- rutile GeO₂, gap: G0W0, wavelength: 589, thickness: 500: r2SCAN with independent particles and G0W0's gap, at 589 nm n at 589 nm (for ħω < direct E_g) 1.90, double refraction at 589 nm (if that is longer than the direct-gap wavelength) 0.073